First-principles data

formula; space group; case; method; remark; electron affinity by DD-RSH-CAM [eV]; ionisation energy by DD-RSH-CAM at the most stable face [eV]
Hg3TeI4(132); Cc; -; DD-RSH-CAM, as a correction to r²SCAN+rVV10; -; 4.10; 6.86
Ga2SiTe(110); I-42d; -; DD-RSH-CAM, as a correction to r²SCAN+rVV10; -; 3.65; 5.04
GaAlN2; P3m1; (10-10) surface; DD-RSH-CAM, as a correction to r²SCAN+rVV10; -; 2.00; 6.92
KPO3; Pnma; (001) surface; DD-RSH-CAM, as a correction to r²SCAN; the crystal distorts in a learned potential; -0.40; 9.71
Ca3Ga2O6(101); I4/mmm; -; DD-RSH-CAM, as a correction to r²SCAN; -; 1.88; 6.67
InSnCl3(01-12); R-3; -; DD-RSH-CAM, as a correction to r²SCAN+rVV10; -; 2.23; 6.32
LiInSe2; Pna21; (010) surface; DD-RSH-CAM, as a correction to r²SCAN; -; 3.75; 7.05
MgGa2SnN4(110); I-42m; -; DD-RSH-CAM, as a correction to r²SCAN+rVV10; from the mean of two faces 1.2 eV apart; 3.68; 6.49